Computed values

AlBa3GeLaO8 (#11) was studied in r2SCAN meta-GGA, where its density equals 5.76 g/cm^3, its energy relative to competing phases equals 14 meV atom⁻¹ and its atomization energy per atom equals 5.92 eV/atom.